Simulation summary

When the (33-65) twin boundary of TaN with the WC structure is calculated with r²SCAN + Landauer transport (remark: this method missed its lab check on pure metals' clean boundaries; a lower structure may exist; sensitive to the cell, as the crystal has few channels), the specific resistance of one spin channel alone (spin up) is 166 fΩ m² and the specific resistance of one spin channel alone (spin down) is 138 fΩ m².
We ran r²SCAN + Landauer transport on Mn substituting for Al at the Σ7 (321)[-111] symmetric tilt grain boundary in CsCl-type RuAl (3.0 solute atoms per nm²) (remark: this method missed its lab check on pure metals' clean boundaries; the solute hardly binds there; the solute's site lies off the boundary plane; what a magnetic solute adds depends strongly on the functional; may not be converged) and found that its specific resistance of one spin channel alone (spin up) is 3.00 fΩ m² and its specific resistance of one spin channel alone (spin down) is 3.24 fΩ m².
We ran PBEsol + Landauer transport on Co at the (221)[1-10] Σ9 STGB of fcc Ir (occupying Ir lattice sites, 4.51 solutes per nm²) (remark: the same calculation in r2SCAN missed its lab check on pure metals' clean boundaries; the functionals differ widely on the added resistance; what a magnetic solute adds depends strongly on the functional; may not be converged) and found that its specific resistance of one spin channel alone (spin up) is 1.62 fΩ m² and its specific resistance of one spin channel alone (spin down) is 1.36 fΩ m².